Vacancy-mediated cobalt diffusion in WC in P-6m2, hexagonal (substituting for C, as a complex with a vacant C site) was studied in RPBE on r²SCAN geometries (remark: not checked against measurements), where its vacancy–solute binding energy, positive for attraction equals 0.90 eV.